| Crystal | Space group | Case | Theory | Degree of spin polarisation around EF [%] | Largest on-site spin moment [μB] |
|---|---|---|---|---|---|
| Ni₃CoGe₂ | P4mm | same cell size and shape as PtNi₃Ge₂ | DFT (r2SCAN) | -12.23 | 1.462 |